Computed values

beta-silicon carbide, lead dopant on a silicon site (Pb(Si)), neutral charge state, defect density 1×10²⁰ cm⁻³
functional: PBEsol (partly with r2SCAN force constants) + T-matrix and Boltzmann transport
remark: the same calculation in r2SCAN missed its lab check; from a small supercell, whose images affect the defect strongly
reduction of the lattice thermal conductivity at 300 K: 66 %
added thermal resistivity at 300 K: 4.1 m K/kW